First-principles data

At the PW91 level, a 2D form of Mo2WSe3Te3 (remark: doubtful: the cell and its end members may not have kept one structure) shows an enthalpy of mixing from the two-dimensional end members WSeTe and MoSeTe of the same structure type of -1.737 meV/atom.